We ran r2SCAN meta-GGA on Tc5Si3 (space group I4/mcm) (remark: metallic, and in good metals electrons carry most of the heat) and found that its electron thermal conductivity ke at 300 K (WF law) is 5.0 W m⁻¹ K⁻¹, its Pugh ratio (K/G) is 2.50, its longitudinal speed of sound is 6.94 km s⁻¹, its vt is 3.54 km s⁻¹, its vm is 3.97 km s⁻¹, its T_Debye is 499 K and its theoretical minimum κL is 1.4 W m⁻¹ K⁻¹. We ran r2SCAN meta-GGA on AlB2 (space group P6/mmm) (remark: metallic, and in good metals electrons carry most of the heat) and found that its electron thermal conductivity ke at 300 K (WF law) is 180 W m⁻¹ K⁻¹, its Pugh ratio (K/G) is 1.55, its longitudinal speed of sound is 10.6 km s⁻¹, its vt is 6.27 km s⁻¹, its vm is 6.95 km s⁻¹, its T_Debye is 1015 K and its theoretical minimum κL is 3.1 W m⁻¹ K⁻¹. When CdI2-type RhTe2 is calculated with r2SCAN+rVV10 (remark: metallic, and in good metals electrons carry most of the heat), the electronic part of the thermal conductivity (WF law, r2SCAN, 300 K) is 20 W m⁻¹ K⁻¹, the Pugh ratio (K/G) is 2.82, the longitudinal speed of sound is 3.26 km s⁻¹, the vt is 1.60 km s⁻¹, the vm is 1.80 km s⁻¹, the T_Debye is 185 K and the theoretical minimum κL is 0.43 W m⁻¹ K⁻¹. When D023-ZrGa3 is calculated with r2SCAN meta-GGA (remark: metallic, and in good metals electrons carry most of the heat), the electron thermal conductivity ke at 300 K (WF law) is 58 W m⁻¹ K⁻¹, the Pugh ratio (K/G) is 1.41, the longitudinal speed of sound is 5.35 km s⁻¹, the vt is 3.23 km s⁻¹, the vm is 3.57 km s⁻¹, the T_Debye is 413 K and the theoretical minimum κL is 0.99 W m⁻¹ K⁻¹. We ran r2SCAN meta-GGA on ZrZnGaAl (space group Pmmm, #47) (remark: metallic, and in good metals electrons carry most of the heat) and found that its electron thermal conductivity ke at 300 K (WF law) is 100 W m⁻¹ K⁻¹, its Pugh ratio (K/G) is 1.39, its longitudinal speed of sound is 5.91 km s⁻¹, its vt is 3.59 km s⁻¹, its vm is 3.96 km s⁻¹, its T_Debye is 463 K and its theoretical minimum κL is 1.1 W m⁻¹ K⁻¹. We ran r2SCAN meta-GGA on Ti2GaAl3 (space group Cmmm, #65) (remark: metallic, and in good metals electrons carry most of the heat) and found that its electron thermal conductivity ke at 300 K (WF law) is 46 W m⁻¹ K⁻¹, its Pugh ratio (K/G) is 1.36, its longitudinal speed of sound is 7.28 km s⁻¹, its vt is 4.44 km s⁻¹, its vm is 4.90 km s⁻¹, its T_Debye is 583 K and its theoretical minimum κL is 1.4 W m⁻¹ K⁻¹. We ran r2SCAN meta-GGA on Y3O (space group P6_322, #182) (remark: metallic, and in good metals electrons carry most of the heat) and found that its electron thermal conductivity ke at 300 K (WF law) is 7.5 W m⁻¹ K⁻¹, its Pugh ratio (K/G) is 1.73, its longitudinal speed of sound is 4.94 km s⁻¹, its vt is 2.82 km s⁻¹, its vm is 3.14 km s⁻¹, its T_Debye is 327 K and its theoretical minimum κL is 0.72 W m⁻¹ K⁻¹. When B2 TiRe is calculated with r2SCAN meta-GGA (remark: metallic, and in good metals electrons carry most of the heat), the electron thermal conductivity ke at 300 K (WF law) is 110 W m⁻¹ K⁻¹, the Pugh ratio (K/G) is 3.04, the longitudinal speed of sound is 5.17 km s⁻¹, the vt is 2.47 km s⁻¹, the vm is 2.78 km s⁻¹, the T_Debye is 336 K and the theoretical minimum κL is 0.93 W m⁻¹ K⁻¹.